First-principles data

Si replacing Hf near the interface of an amorphous HfO2 layer on amorphous In3GaZn2O8 (0.2 Å from interface 1 in a-In3GaZn2O8, coordinated by 6 O) was studied in DFT-r2SCAN (remark: one site in one model; includes a wider rearrangement of the stack; involves a charge at which the stack's own anions bond to each other; not converged with the cell's size; the same calculation in HSE06 missed its lab check), where its spacing of the (q/q−1) and (q+1/q) charge transition levels, U_eff = ε(q/q−1) − ε(q+1/q), at q = +1 equals -0.86 eV.
Within TASK, interstitial O at the interfaces of SiO2 on both polar surfaces of GaN (5.1 Å into the GaN from interface 2, the N face, (000-1), of GaN against SiO2, bonded to 4 Ga at charge +2, bonded to 3 Ga at charge -2) (remark: one site in one model; includes a wider rearrangement of the stack; the defect moves or rebonds away from this site; the same calculation in HSE06 missed its lab check) is found to have a spacing of the (q/q−1) and (q+1/q) charge transition levels, U_eff = ε(q/q−1) − ε(q+1/q), at q = +1 of -0.23 eV and a spacing of the (q/q−1) and (q+1/q) charge transition levels, U_eff = ε(q/q−1) − ε(q+1/q), at q = 0 of 1.81 eV.
Within TASK, V_Ge near the pseudomorphic Ge/Si(001) interface (site with 4 bonded Ge neighbours, 5.1 Å into Ge from interface 1) (remark: one site in one model; the same calculation in HSE06 missed its lab check) is found to have a spacing of the (q/q−1) and (q+1/q) charge transition levels, U_eff = ε(q/q−1) − ε(q+1/q), at q = -1 of 0.27 eV.
Within DFT-r2SCAN, As_Ga near the interface of Al2O3-capped, cation-terminated In0.5Ga0.5As(001) (9.3 Å into the In0.5Ga0.5As from interface 2, the lower cation-terminated (001) face of In0.5Ga0.5As against Al2O3, at a site bonded to 4 As) (remark: one site in one model; the same calculation in HSE06 missed its lab check) is found to have a spacing of the (q/q−1) and (q+1/q) charge transition levels, U_eff = ε(q/q−1) − ε(q+1/q), at q = +1 of 0.33 eV and a spacing of the (q/q−1) and (q+1/q) charge transition levels, U_eff = ε(q/q−1) − ε(q+1/q), at q = 0 of 0.86 eV.
interstitial-type C defect near the boundary of a SiO2 layer on Si3N4 (1.3 Å into the amorphous SiO2 from interface 2, bonded to 1 N + 1 O + 1 Si at charge +2, bonded to 1 O + 2 Si at charge -2) was studied in DFT-HSE06 (remark: one site in one model; the defect moves or rebonds away from this site; its depth differs with its charge; this method missed its lab check), where its spacing of the (q/q−1) and (q+1/q) charge transition levels, U_eff = ε(q/q−1) − ε(q+1/q), at q = +1 equals -1.09 eV and its spacing of the (q/q−1) and (q+1/q) charge transition levels, U_eff = ε(q/q−1) − ε(q+1/q), at q = 0 equals 3.27 eV.
O-vacancy defect near the interface of an amorphous La2O3 film on amorphous HfO2 (5.4 Å from interface 1 in a-HfO2, coordinated by 3 Hf) was studied in TASK (remark: one site in one model; the carrier is trapped on other atoms nearby; the same calculation in HSE06 missed its lab check), where its spacing of the (q/q−1) and (q+1/q) charge transition levels, U_eff = ε(q/q−1) − ε(q+1/q), at q = -1 equals -0.29 eV.
an O vacancy near the interface of Al2O3 on Ge(001) (0.6 Å into the amorphous Al2O3 from interface 2, the lower (001) face of Ge against Al2O3, at a site bonded to 1 Al + 2 Ge) was studied in TASK (remark: one site in one model; includes a wider rearrangement of the stack; not converged with the cell's size; the same calculation in HSE06 missed its lab check), where its spacing of the (q/q−1) and (q+1/q) charge transition levels, U_eff = ε(q/q−1) − ε(q+1/q), at q = -1 equals -1.49 eV.
Within DFT-r2SCAN, interstitial C near the interface of SiO2 on the polar faces of 4H-SiC (model 3) (5.0 Å into the amorphous SiO2 from interface 2, the C face, (000-1), of 4H-SiC against SiO2, bonded to 1 O + 1 Si at charge +2, bonded to 1 O + 2 Si at charge -2) (remark: one site in one model; includes a wider rearrangement of the stack; the same calculation in HSE06 missed its lab check) is found to have a spacing of the (q/q−1) and (q+1/q) charge transition levels, U_eff = ε(q/q−1) − ε(q+1/q), at q = 0 of 3.36 eV.
Within DFT-HSE06, interstitial H near the interface of SiO2 on Si(001) (model 2) (1.1 Å into the Si from interface 1, bonded to 2 Si at charge +1, bonded to 1 Si at charge -1) (remark: one site in one model; includes a wider rearrangement of the stack; its depth differs with its charge; this method missed its lab check) is found to have a spacing of the (q/q−1) and (q+1/q) charge transition levels, U_eff = ε(q/q−1) − ε(q+1/q), at q = 0 of -0.20 eV.
Within DFT-r2SCAN, Ag_i near the a-Al2O3/a-InGaZn4O7 interface (on the amorphous InGaZn4O7 side of interface 1 at 0.1 Å, 4 O neighbours in the +3 state and 4 O + 1 Zn in the +1 state) (remark: one site in one model; includes a wider rearrangement of the stack; the defect moves or rebonds away from this site; not converged with the cell's size; its depth differs with its charge) is found to have a spacing of the (q/q−1) and (q+1/q) charge transition levels, U_eff = ε(q/q−1) − ε(q+1/q), at q = +2 of 0.38 eV.
Within DFT-HSE06, In replacing Hf near the interface of an amorphous HfO2 layer on amorphous InGaZnO4 (0.4 Å from interface 1 in a-HfO2, coordinated by 6 O) (remark: one site in one model; includes a wider rearrangement of the stack; involves a charge at which the stack's own anions bond to each other; not converged with the cell's size; this method missed its lab check) is found to have a spacing of the (q/q−1) and (q+1/q) charge transition levels, U_eff = ε(q/q−1) − ε(q+1/q), at q = 0 of -0.84 eV.
N replacing O near the interface of an amorphous SiO2 layer on amorphous InGaZnO4 (layer: amorphous InGaZnO4, distance from interface 1: 1.3 Å, bonded atoms: 1 Ga + 2 In) was studied in TASK (remark: one site in one model; includes a wider rearrangement of the stack; not converged with the cell's size; an unsure charge correction; the same calculation in HSE06 missed its lab check), where its spacing of the (q/q−1) and (q+1/q) charge transition levels, U_eff = ε(q/q−1) − ε(q+1/q), at q = +3 equals -0.21 eV.